Relaxed structures from a DFT study of interstitial H near the interface of Al2O3 on As-terminated GaAs(001)

They can include metastable forms and reference structures, such as a clean host or a free molecule. Learned potentials proposed many of the starting structures, and made any amorphous part.

A periodic cell (Al112As112Ga96H9O156, charge -1), relaxed in HSE06:
485
Lattice="11.3358 11.3358 0 -11.3358 11.3358 0 -0.0883 -0.3394 31.3893" pbc="T T T"
As -1.71 3.476 0.041
As -1.716 14.826 0.027
As 1.103 17.865 0.247
As 1.106 6.519 0.271
As -3.804 7.326 0.315
As -7.734 14.864 0.28
As 3.612 14.878 0.262
As -3.811 18.674 0.305
As -10.487 11.744 0.392
As 0.861 11.748 0.379
H 0.035 5.468 0.525
H 0.035 16.808 0.498
As -1.013 10.03 0.56
As -1.032 21.365 0.557
As 4.856 10.161 0.731
As -6.491 10.152 0.758
As -4.786 11.925 0.921
As 6.556 11.934 0.914
Ga -2.764 5.292 1.391
Ga -2.766 16.64 1.379
Ga -0.178 2.538 1.632
Ga -0.183 13.883 1.615
Ga 2.7 5.288 1.702
Ga -5.97 14.025 1.746
Ga 5.367 14.028 1.74
Ga 2.693 16.631 1.684
Ga 0.036 8.075 1.806
Ga 0.029 19.408 1.796
Ga -5.444 8.178 1.885
Ga 5.888 8.186 1.874
Ga -8.595 11.029 1.888
Ga 2.751 11.029 1.871
Ga -2.769 10.949 2.074
Ga 8.564 10.951 2.078
As -4.272 15.323 2.99
As 7.063 15.319 2.996
As -1.5 6.69 3.119
As 4.229 6.754 3.053
As 1.316 15.204 3.15
As -1.503 18.026 3.116
As 4.225 18.085 3.051
As 1.316 3.866 3.162
As 1.439 9.496 3.245
As 1.429 20.825 3.247
As -7.22 12.513 3.282
As -1.407 12.513 3.287
As 4.117 12.514 3.273
As 9.926 12.508 3.297
As -4.195 9.546 3.454
As 7.134 9.547 3.451
Ga -5.69 16.674 4.5
Ga 5.643 16.672 4.501
Ga -0.072 5.308 4.568
Ga 2.864 8.087 4.624
Ga -0.003 10.985 4.625
Ga -2.937 13.923 4.571
Ga 8.397 13.921 4.578
Ga -0.071 16.644 4.561
Ga 2.862 19.42 4.623
Ga -0.006 22.316 4.632
Ga -2.786 8.054 4.721
Ga -5.738 11.05 4.658
Ga 5.597 11.052 4.656
Ga -8.63 13.889 4.692
Ga 2.705 13.89 4.682
Ga -2.789 19.391 4.716
As -1.491 3.936 6.033
As -4.311 6.693 6.047
As 1.39 6.697 6.005
As -7.125 9.574 6.04
As 4.212 9.576 6.041
As -4.291 12.468 6.028
As 7.042 12.466 6.03
As -7.114 15.299 6.002
As -1.489 15.273 6.03
As 4.219 15.296 6
As -4.309 18.03 6.048
As 1.389 18.031 6.004
As -1.4 9.562 6.058
As -9.97 12.4 6.084
As 1.367 12.403 6.08
As -1.404 20.894 6.061
Ga 0.015 8.14 7.449
Ga -2.861 11.007 7.431
Ga 8.473 11.005 7.432
Ga -5.717 13.873 7.44
Ga 5.617 13.873 7.44
Ga 0.014 19.473 7.45
Ga -0.076 2.493 7.455
Ga -2.886 5.316 7.486
Ga 2.806 5.332 7.466
Ga -5.695 8.167 7.452
Ga 5.642 8.168 7.452
Ga -8.533 10.987 7.485
Ga 2.803 10.99 7.483
Ga -0.076 13.83 7.453
Ga -2.884 16.652 7.486
Ga 2.805 16.667 7.465
As 1.373 3.9 8.864
As -1.441 6.752 8.857
As 4.217 6.767 8.879
As -4.274 9.588 8.86
As 1.394 9.554 8.886
As 7.063 9.587 8.863
As -7.103 12.433 8.864
As -1.466 12.412 8.886
As 4.231 12.434 8.865
As 9.868 12.411 8.886
As -4.3 15.244 8.896
As 1.373 15.236 8.865
As 7.034 15.243 8.895
As -1.44 18.086 8.86
As 4.215 18.102 8.879
As 1.393 20.888 8.887
Ga -0.046 5.322 10.282
Ga -2.854 8.162 10.283
Ga 2.807 8.164 10.325
Ga -5.672 11.031 10.287
Ga -0.044 10.962 10.286
Ga 5.664 11.032 10.287
Ga -8.533 13.831 10.293
Ga -2.883 13.828 10.314
Ga 2.802 13.832 10.294
Ga 8.452 13.828 10.312
Ga -5.694 16.696 10.296
Ga -0.046 16.656 10.287
Ga 5.64 16.695 10.295
Ga -2.852 19.498 10.286
Ga 2.806 19.499 10.326
Ga -0.044 22.298 10.286
As -1.502 3.955 11.71
As -4.254 6.746 11.723
As 1.381 6.713 11.713
As -7.102 9.62 11.69
As -1.473 9.568 11.728
As 4.236 9.62 11.69
As -9.951 12.379 11.672
As 1.386 12.378 11.673
As -7.11 15.283 11.695
As -1.501 15.29 11.715
As 4.226 15.283 11.697
As 1.382 18.049 11.716
As -4.251 18.082 11.724
As -1.471 20.905 11.732
As -4.256 12.407 11.756
As 7.081 12.408 11.756
Ga -0.089 2.459 13.012
Ga -0.089 13.79 13.016
Ga -0.08 8.093 13.11
Ga -5.65 8.23 13.075
Ga 5.689 8.232 13.076
Ga -8.508 11.02 13.14
Ga 2.831 11.021 13.139
Ga -5.654 13.911 13.107
Ga 5.683 13.911 13.108
Ga -0.078 19.43 13.115
Ga -2.895 5.338 13.243
Ga 2.803 5.319 13.159
Ga -2.847 10.981 13.219
Ga 8.492 10.986 13.22
Ga -2.895 16.675 13.248
Ga 2.805 16.655 13.162
As 1.361 3.779 14.431
As 1.364 15.112 14.43
As 4.297 6.819 14.486
As 1.376 9.509 14.453
As -1.385 12.427 14.546
As 9.953 12.434 14.547
As -7.091 12.539 14.485
As 4.251 12.536 14.488
As 4.296 18.157 14.494
As 1.379 20.845 14.46
As -4.303 9.549 14.623
As 7.038 9.553 14.624
As -1.439 6.739 14.664
As -4.303 15.231 14.686
As 7.037 15.232 14.686
As -1.436 18.077 14.668
Ga -0.112 5.047 15.897
Ga 2.833 8.187 15.892
Ga 0.109 10.973 15.919
Ga 5.661 11.149 15.911
Ga -5.681 11.15 15.904
Ga -0.112 16.378 15.895
Ga 2.836 19.527 15.909
Ga 0.113 22.318 15.919
Ga -8.545 13.846 16
Ga 2.791 13.84 15.997
Ga -5.847 16.662 16.027
Ga 5.494 16.661 16.026
Ga -2.797 8.235 16.135
Ga -2.806 13.765 16.089
Ga 8.535 13.772 16.093
Ga -2.796 19.575 16.14
As 1.922 6.088 16.977
As 1.929 17.414 16.985
As 3.694 10.209 17.146
As 9.546 10.199 17.148
As -7.642 10.22 17.159
As -1.786 10.181 17.154
As 3.672 4.387 17.433
As -9.462 11.945 17.405
As 1.874 11.935 17.401
As 3.683 15.712 17.428
As -1.191 3.589 17.5
As -4.264 6.675 17.517
As -4.308 12.367 17.544
As -1.191 14.917 17.488
As -4.269 18.015 17.504
As 7.036 12.373 17.556
H -5.4 13.452 17.717
H 5.939 13.456 17.735
H 1.463 6.372 18.386
H 1.465 17.683 18.397
Al -2.613 5.197 18.594
Al -2.612 16.535 18.57
Al -1.29 9.833 19.418
Al -1.286 21.203 19.415
Al 4.254 10.242 19.496
Al -7.08 10.27 19.513
O -1.574 6.096 19.697
Al -4.932 7.386 19.732
Al 6.411 7.371 19.729
O -1.575 17.443 19.66
O -0.427 8.319 19.947
O -0.416 19.685 19.912
O -6.264 8.722 20
O 5.072 8.706 19.998
O -2.925 10.104 20.122
O 8.416 10.131 20.113
O -6.008 11.621 20.122
O 5.323 11.605 20.095
O -3.138 15.675 20.115
O -3.123 4.321 20.151
O 2.251 7.459 20.241
O -8.752 10.299 20.179
O 2.592 10.283 20.172
O 2.244 18.813 20.236
Al -4.045 11.448 20.31
Al 7.284 11.451 20.304
O -8.575 13.309 20.301
O 2.746 13.308 20.263
Al 1.205 9.051 20.389
O 0.092 10.627 20.4
Al 1.498 11.887 20.423
O -5.85 14.585 20.387
O 5.496 14.571 20.423
Al 1.201 20.407 20.394
O 0.079 21.995 20.43
O 5.151 6.242 20.469
O -6.201 6.252 20.462
Al -9.824 11.9 20.451
O -3.033 12.909 20.495
O 0.287 1.954 20.626
O 0.392 4.615 20.635
O 8.275 12.924 20.574
Al -6.858 13.132 20.649
Al 4.459 13.115 20.575
O 0.283 13.279 20.627
O 0.381 15.954 20.612
Al 3.96 7.531 20.711
Al -7.385 7.552 20.707
Al -4.063 14.373 20.742
Al 1.587 5.884 20.822
O -3.581 7.726 20.8
O 7.77 7.74 20.778
Al 7.267 14.393 20.813
O 2.864 16 20.808
Al 1.572 17.228 20.797
Al -1.419 4.747 20.926
O 2.883 4.666 20.866
Al -1.73 7.408 20.916
Al 1.548 14.588 20.939
Al -1.435 16.094 20.919
Al -1.707 18.767 20.869
Al 1.569 3.249 20.98
Al 4.61 16.022 21.137
Al 4.646 4.677 21.178
Al -1.326 1.655 21.297
Al -1.345 13.007 21.301
Al -3.446 9.225 21.864
Al 7.89 9.213 21.868
O -1.675 14.605 22.038
O -1.625 3.263 22.068
O -1.713 8.88 22.138
O -4.105 10.907 22.12
O 7.225 10.898 22.125
O -1.48 17.452 22.116
O -1.706 20.249 22.116
O -1.581 6.043 22.174
O 1.083 9.028 22.162
O 1.069 20.375 22.167
O 1.821 11.929 22.282
O -9.521 11.956 22.303
O 4.426 13.022 22.344
O -7.551 7.737 22.438
O 3.782 7.71 22.443
Al -0.381 10.092 22.369
O -6.895 13.077 22.415
Al -0.386 21.458 22.388
O 1.335 6.356 22.526
O -1.145 11.709 22.469
O 10.168 11.741 22.512
O -4.338 14.137 22.467
O 1.38 17.692 22.51
O 7.027 14.24 22.588
O 1.484 3.428 22.917
O -7.16 10.26 22.944
O 1.509 14.767 22.886
O 4.868 15.846 22.854
O -6.398 15.874 22.89
Al 2.093 7.897 23.025
O 4.189 10.224 22.971
Al 3.449 11.705 23.028
Al 2.093 19.249 23.015
Al -7.877 11.754 23.061
O -4.641 8.517 23.169
O 6.706 8.484 23.17
Al -6.379 8.823 23.274
Al 4.971 8.779 23.285
Al -2.753 3.059 23.415
Al 5.463 13.95 23.436
Al -2.876 14.434 23.416
Al 1.362 1.777 23.599
Al 1.384 13.116 23.55
Al -5.801 13.998 23.557
Al 1.314 5.046 23.718
Al -3.813 11.577 23.745
Al 7.529 11.558 23.749
Al 1.347 16.385 23.7
Al -1.706 17.345 23.837
Al -1.79 5.929 23.898
O -2.645 12.87 24.148
O -0.132 10.287 24.175
O 8.65 12.884 24.228
O -2.729 15.982 24.155
O -0.118 21.661 24.195
O -2.837 4.506 24.366
O -5.307 12.251 24.404
O 6.028 12.268 24.36
O -2.528 18.764 24.439
O -2.566 7.387 24.458
O -2.672 10.412 24.547
Al -1.271 11.729 24.465
Al 10.061 11.744 24.538
O -8.616 12.408 24.531
O 2.776 12.463 24.492
O -0.024 1.793 24.633
Al 4.567 5.037 24.612
O 2.748 5.629 24.596
O 8.669 10.425 24.569
O 0.009 13.083 24.585
Al 4.622 16.385 24.592
O -0.176 16.736 24.637
O 2.796 16.927 24.584
O -0.235 5.355 24.657
O 2.081 8.487 24.672
O 2.073 19.819 24.669
Al 6.779 7.585 24.82
Al -4.58 7.665 24.817
H -4.349 14.555 24.758
O -6.394 8.235 24.938
O -6.733 14.598 24.945
O 4.985 14.653 24.949
O -5.037 5.932 25.02
O 4.952 8.214 24.951
O -5.066 17.207 24.993
Al -2.2 8.894 25.327
Al -2.215 20.236 25.346
Al 0.792 9.515 25.397
Al 0.791 20.849 25.406
Al -3.893 15.956 25.605
Al -3.829 4.887 25.834
Al -7.842 8.984 25.81
Al 3.512 8.986 25.798
O 4.256 10.586 25.949
O -7.081 10.571 25.962
Al -5.722 11.684 26.026
Al 5.614 11.694 25.987
Al -8.474 11.851 26.212
Al 2.864 11.87 26.177
O -3.74 8.512 26.26
O 7.59 8.485 26.263
O -0.591 8.742 26.29
Al -0.002 13.277 26.349
O -0.604 20.092 26.295
Al -0.009 1.97 26.416
Al 2.723 6.046 26.381
O -9.416 10.313 26.427
O 1.912 10.353 26.391
Al -0.54 16.409 26.443
Al 2.738 17.342 26.374
Al -0.513 5.11 26.489
O 4.129 5.064 26.523
O -1.019 11.826 26.494
O 10.303 11.845 26.519
O 4.164 16.362 26.482
O -2.417 16.771 26.495
O -2.342 5.605 26.611
Al -6.686 14.71 26.721
Al 4.747 14.713 26.723
O 1.71 1.843 26.844
O 4.463 12.843 26.827
O 1.71 13.18 26.822
O 6.985 11.389 26.923
O -6.892 12.809 26.878
O -0.69 14.749 26.939
O 1.137 16.907 26.93
O -0.708 3.458 26.981
O 1.129 5.62 26.967
O 3.156 7.693 26.973
O -4.357 11.358 26.965
O -4.902 15.123 26.989
O 6.566 15.168 26.961
O 3.166 18.995 26.963
Al -3.606 8.401 27.986
Al 7.716 8.367 27.988
Al -0.207 8.68 28.102
Al -0.234 20.015 28.103
Al -2.573 16.88 28.242
Al -1.008 11.636 28.261
Al 10.321 11.646 28.288
Al -2.504 5.645 28.388
O -7.626 14.464 28.439
O 3.792 14.486 28.411
O -3.908 6.738 28.494
O -0.836 16.82 28.541
O -3.899 18.038 28.485
Al 1.754 2.36 28.577
O -1.913 8.591 28.617
Al 6.936 11.467 28.633
Al 1.678 13.667 28.564
O -1.938 19.948 28.617
O -0.133 1.763 28.737
O -0.788 5.505 28.668
O 1.044 7.617 28.693
O 0.201 10.333 28.667
Al -4.408 11.433 28.674
Al 4.445 12.734 28.732
O -0.142 13.084 28.747
Al -4.573 14.862 28.712
Al 6.807 14.908 28.733
O 1.015 18.927 28.656
O 0.178 21.665 28.682
Al 2.964 7.705 28.765
Al -6.897 12.696 28.757
O -2.883 15.276 28.841
Al 1.016 17.046 28.826
Al 2.931 19.021 28.752
O -2.864 4.022 28.891
Al 1.046 5.737 28.897
O -6.213 11.051 29.017
O 5.141 11.098 28.995
O -5.127 13.221 29.038
O 6.239 13.262 28.982
Al -0.821 14.849 29.012
O 2.885 17.213 29.047
Al -0.776 3.53 29.059
O 1.068 3.891 29.145
O 2.903 5.9 29.092
O -2.525 11.336 29.117
O 8.786 11.341 29.117
O -8.68 12.206 29.098
O 2.661 12.231 29.075
O 1.036 15.219 29.121
O -4.204 9.518 29.23
O 7.092 9.514 29.208
O -6.519 7.777 29.305
O 4.846 7.778 29.288
O -8.435 9.398 29.398
O 2.954 9.426 29.382
O -5.686 16.173 29.43
O 5.662 16.201 29.399
Al 3.891 4.483 29.63
Al -9.607 10.737 29.567
Al 1.759 10.741 29.552
Al 3.902 15.825 29.609
Al 6.11 6.547 29.724
Al -5.232 6.576 29.738
Al 4.779 9.536 29.726
Al -6.633 9.522 29.762
Al -2.519 9.719 29.95
Al 8.778 9.716 29.951
H -4.493 11.75 30.857
H 6.85 11.765 30.85
